Calculated properties

compound & space group & case & functional & remark & result \\
\hline
InGa3As2Sb2 & Amm2 & at 6 GPa & DFT (PBEsol) & - & atomic volume 24.7 Å³ per atom \\
MgCd3S2Se2 & R3m & -2% biaxial strain in the (0001) plane & DFT (PBEsol) & - & strain energy 6.846 meV atom⁻¹; mean in-plane stress (negative in compression) -2.742 GPa \\
NbRhSi & F4̄3m, no. 216 & - & DFT (r2SCAN) & - & single-crystal elastic constant C44 103.3 GPa; Poisson's ratio (Voigt–Reuss–Hill average) 0.316; longitudinal acoustic velocity (polycrystalline average) 6.528 km/s; polycrystalline transverse sound velocity 3.386 km/s; Debye temperature derived from elastic moduli 439.6 K \\
ordered Mg₁.₅Cd₀.₅BeTe₃ & Cm, no. 8 & - & DFT (PBEsol) & - & CBM effective mass 0.17 m_0 \\
ordered MgSnP₁.₅Sb₀.₅ & C2, no. 5 & - & SevenNet-0 (machine-learned potential) & - & bulk modulus 48 GPa \\
TiAl2Si & I-4m2 & - & MACE-MPA-0 (machine-learned potential) & without LO-TO splitting & highest optical phonon frequency at Γ 331 cm^-1 \\
In2As & P63/mmc & - & hybrid DFT (HSE06) & - & ΔHf 0.04 eV/atom \\
Hf3Te2SeH3I3 & Cm & - & rVV10 & doubtful & CBM effective mass 0.89 m_0 \\
Cr₃Si & Fm3̄m, no. 225 & - & PBEsol+DMFT & - & largest persistent d-electron local moment in the paramagnet 0.651 μ_B; maximum instantaneous local moment of a d shell 2.116 μ_B; quasiparticle mass renormalization 1.649 \\
Ti3AlCo4 & Im-3m & - & AM05 & - & D(E) averaged from about 0.4 eV below to about 0.4 eV above EF 0.977 states/eV per atom; electron spin polarization in an energy window around EF 15.15 %; largest single-site spin moment (m_max) 0.578 μ_B \\
LaRuSi & P4/nmm & - & DFT (LDA) & - & D(E) averaged from about 0.4 eV below to about 0.4 eV above EF 0.688 states/eV per atom \\
CaMgTl2Br3Cl3 & P1 & - & DSH & doubtful: the cells may differ in a second way, such as a distortion that only some of them made, so their differences needn't come from the stated change & theoretical VBM–CBM gap 5.49 eV \\
YIn₂AlN₄ & I4̄, no. 82 & - & DFT (r2SCAN) & - & bulk modulus 147 GPa \\
WTa₂VC₃ & R3m, no. 160 & - & BEEF-vdW & - & ΔHf -0.41 eV/atom \\
Ni₂CuAl & I4̄m2, no. 119 & - & DFT (LDA) & - & theoretical VBM–CBM gap 0.00 eV \\
TiFe₅ & F4̄3m, no. 216 & at a pressure of 5 GPa & OFR2 & - & atomic volume 11.7 Å³ per atom \\